DFT results

Calculations on hexagonal ordered W0.75Mo0.25Se2 (P-6m2) (-0.5% (0001) biaxial strain) with HSE06@PBE yield a computed minimum direct band gap of 1.994 eV.
Calculations on monoclinic Co2PtNiGe8 (C2/m) (-0.8% (001) biaxial strain) with PET-OMat-S (machine-learned potential) yield a mean atomic volume of 16 Å³ per atom.
Calculations on tetragonal WTeMo2O12 (P4) (-2.25% biaxial strain parallel to (100), zero out-of-plane strain) with r²SCAN (remark: doubtful) yield a harmonic average of the effective mass of holes over crystal directions of 1.776 m₀.
Calculations on trigonal Cu2InAlO4 (P-3m1) with r²SCAN (remark: doubtful: it includes the strain energy of another functional's geometry) yield a formation energy from the elements of -1.7 eV atom⁻¹.
With PBEsol, we obtain for TiSi (Cmmm) a lowest Γ-point phonon frequency excluding acoustic modes (imaginary reported as negative) of 145.3 cm-1.
Calculations on SnSiO4 (I41/amd) with HSE06@PBE yield a computed energy gap of 4.2 eV.
With PBE, we obtain for monoclinic VTaNbO6 (C2/m) a total magnetic moment per atom of 0.3 μB/atom.
With PBE+U, we obtain for monoclinic LiYCrO4 (P21/c) a maximum atom-resolved spin moment of 1.990 Bohr magnetons.